When an O atom (bonded to 2 Ga and 1 Zn; 3.02 Å from the defect) at interstitial H (charge +1; as a hydroxyl; nearest metals Zn at 2.4 Å, Zn at 2.4 Å, Zn at 2.6 Å, Ga at 2.8 Å and Zn at 2.8 Å) in amorphous In-Ga-Zn-O (In:Ga:Zn = 1:3:6) is calculated with HSE06 on r2SCAN geometries (remark: such values missed their lab check; a learned potential made the glass; includes a lasting rearrangement of the glass), the ¹⁷O quadrupolar coupling constant C_Q is 5.82 MHz.
We ran HSE06-D3(BJ)//r2SCAN+rVV10 on the reaction O-H* + Al(OiPr)3 → O-Al(OiPr)2* + iPrOH (first ligand exchange) on α-cristobalite SiO2(101) surface with 4.9 single silanol groups/nm² (lateral cell size 1.63 nm²) and found that its E_LUMO of the reacted slab vs. vacuum (any gas-phase product removed) is -1.12 eV.
When germanium at the zinc position (GeZn) in zinc-blende ZnSe (space group F-43m) (lowest-energy configuration for each charge state) is calculated with DD-r2SCAN (remark: not checked against measurements), the principal value of the isotropic elastic dipole tensor, P, for q = +1 and EF = E_VBM (positive = expansive) is 4.9 eV.
When decohesion at a (111) layer of interstitial oxygen atoms in cubic Ir (space group Fm-3m) (Γ_O = 3.91 nm⁻² (1 per 4 primitive 2D cells), cell charge q = 0, cleaved between atomic planes spaced by 2.22 Å) is calculated with DFT-r2SCAN (remark: not checked against measurements), the change in work of separation per O solute atom vs. the undoped crystal, without surface relaxation is -2.84 eV, the ideal cleavage strength (rigid separation) is 29.8 GPa and the change in peak cohesive stress (σ_max − σ_max,pure)/σ_max,pure is -29.8 %.
We ran DFT-HSE06 on oxygen on a lattice site next to sulfur on a lattice site (OC–SC) in cubic C (space group Fd-3m) (lowest-energy configuration for each charge state) and found that its trap level Et − Ev (+/2+) is 1.29 eV, its linear pressure coefficient of ε(+2/+1) − E_VBM is 8 meV/GPa and its pressure coefficient of the energy separation from the (+2/+1) level up to the CBM is -3 meV/GPa.
When H–H bond breaking (H2* → 2 H*) on Mo(110) at an acac precoverage of 2.3 per nm² (1.75 nm² cell, acac: acetylacetonate) is calculated with r2SCAN+rVV10//rev-vdW-DF2 (remark: the same calculation in rev-vdW-DF2 missed its lab check on clean surfaces' barriers; the layer has a lower arrangement that the search missed), the Ea from the adsorbed reactant is 0.12 eV, the Ea of the reverse step, with the products adsorbed apart as the reference is 1.28 eV and the TS energy vs. gas-phase reactant is -0.49 eV.
We ran transition-state theory on RPBE//r2SCAN+rVV10 on the reaction GaCl3(g) → GaCl2* + Cl* (dissociative adsorption) at two atoms of one trimer (bare As and bare As) on GaAs(111)B-2×2 free of foreign adsorbates (lateral cell area of 1.66 nm²) (remark: r2SCAN+rVV10 missed its lab check on barriers) and found that its log10 r (r in s⁻¹ per free site), from the gas phase at 1 Torr and 400 °C is -7.8, its log10 r (r in s⁻¹ per free site), from the gas phase at 1 Torr and 550 °C is -6.0 and its log10 r (r in s⁻¹ per free site), from the gas phase at 1 Torr and 700 °C is -4.7.
When V_Ga near the interface of SiO2 on the polar faces of GaN (6.0 Å into GaN from interface 1, Ga-face GaN (0001) / SiO2, 4-fold N coordination) is calculated with DFT-HSE06 (remark: one site in one model), the net spin polarization N↑ − N↓ in charge state -3 is 0.00 μ_B and the shortest N–N internuclear distance across the vacancy with defect charge q = -3 is 3.41 Å.
When sulfur at the oxygen position (SO) in ordered Hf0.5Zr0.5O2 (space group Pc) (polar orthorhombic phase, Hf and Zr in alternate (001) planes, charge +3, spin 1/2, on the O site with 2 Hf and 1 Zr at a mean 2.11 Å, about C1 symmetry, nucleus: Zr with 7 O at 1.97 to 2.37 Å, 4.38 Å from the atom with the most spin) is calculated with PBEsol on HSE06 geometries (remark: this charge is never the stable one), the quadrupole interaction constant eQV_zz/h for zirconium-91 is 20.5 MHz and the Voronoi spin population of the atom is 0.012 electrons.
We ran PBEsol on HSE06 geometries on calcium at the aluminum position next to gallium at the aluminum position (CaAl–GaAl) in α-Al2O3 (charge 0, spin 1/2, about C1 symmetry, nucleus: Al with 6 O at 1.84 to 1.95 Å, 1.95 Å from the atom with the most spin) (remark: the isotropic part lacks core polarization) and found that its isotropic ²⁷Al HFCC is -7.99 MHz and its b(²⁷Al) = (A∥ − A_iso)/2 is 1.72 MHz.
When Zn_4 on O-terminated TiN(111), O filling every site of the next N layer (lowest-energy geometry found, no chemical reaction with the support) is calculated with DFT-PBEsol (remark: the same calculation in r2SCAN+rVV10 missed its lab check; a larger cell may hold a lower, longer shape; an idealized termination), the average adatom–adatom binding energy per atom of the cluster, isolated-adatom reference (positive = attractive) is 0.79 eV, the adatom detachment energy (one atom, final state an isolated adatom) is 0.88 eV, the formation energy per atom relative to the bulk metal is 0.73 eV, the average energy per atom needed to remove all atoms of the cluster from the surface to vacuum as free atoms is 0.85 eV and the ΔE of fission into supported clusters of size 2 and 2 is 0.87 eV.
We ran r2SCAN ΔSCF on gallium at the zirconium position next to an interstitial fluorine atom (Ga_Zr–F_i) in monoclinic ZrO2 (charge 0, on the O site with 3 Zr at 2.05 to 2.16 Å, atom: Ga with 5 O at 1.91 to 2.34 Å, part of the defect) (remark: such values missed their lab check, which had only other elements) and found that its Ga 2p core-level binding energy shift relative to substitutional Ga on the Zr site in charge state -1 is 0.36 eV, its Ga 2p initial-state CLS vs. Ga_Zr (q = -1) is 0.35 eV and its final-state contribution to the Ga 2p core-level shift relative to Ga on the Zr site in charge state -1 is 0.01 eV.